DFT results

crystal	symmetry	case	method	result
rhombohedral ordered LiTa₀.₅Nb₀.₅O₃	R-3	-1% axial strain in the [11-20] direction	DFT (PBEsol)	cell parameter a 5.158 Å; cell parameter along the c axis 13.77 Å; mass density 6.059 g/cm³; mean nearest-neighbour (NN) spacing 1.976 Å; smallest first-neighbour distance of oxygen 1.974 Å; longest O bond length in the first coordination shell 1.987 Å
cubic Sr₄SiIBr₃	P-43m	-	rSCAN	harmonic mean of the directional hole effective masses 0.502 m0
tetragonal ordered In₀.₅Al₀.₅Sb	P-4m2	-	revPBE	elastic tensor component C33 62.34 GPa; elastic tensor component C44 29.98 GPa; VRH Poisson's ratio 0.256; empirically estimated Vickers hardness 3.596 GPa; polycrystalline longitudinal elastic wave velocity v_l 3.906 km s⁻¹; transverse acoustic velocity v_T in polycrystalline form 2.236 km s⁻¹
rhombohedral TiSi₄C₅	R3m	-	MACE-MPA-0 (machine-learned potential)	enthalpy of formation -0.2 eV/atom